Simulation summary

Task: estimate the r²SCAN result for ZrAg$_{2}$MgSe$_{4}$ (I$\bar{4}$, #82).
Answer: formation energy -0.92 eV/atom

Q: What does r²SCAN give for InCd$_{2}$NaS$_{4}$ (Cm, #8) (constrained to the AgCd$_{2}$InS$_{4}$ lattice)?
A: The mean distance to the nearest neighbour is 2.480 Å and the mean distance from the Na site to its 4 nearest neighbours is 2.607 Å.

Q: What does EAM (force field) give for Mo$_{8}$Ni$_{2}$Ta (C2/m, #12)?
A: The bulk modulus is 202 GPa.

Task: estimate the r²SCAN result for Hg$_{3}$Cd$_{5}$S$_{8}$ (P3m1, #156) (P3m1 atomic arrangement with 12% mixed pairs).
Answer: median energy of the optical transitions 5.005 eV and energy relative to the P3m1 order with 25% unlike pairs -0.698 meV/atom